Simulation summary

| compound | space group | case | functional | result |
|---|---|---|---|---|
| Ni$_3$Ag$_2$CuSn$_2$ | #25 | (001) biaxial strain, ε = +1% | r2SCAN | maximum first-shell bond length around silver 3.112 Å; perpendicular strain ε$_⊥$ along the (001) normal -1.701 % |
| Pb$_4$GeSn$_3$ | #8 | - | r2SCAN | average distance from the Pb site to its 4 nearest neighbors 2.912 Å |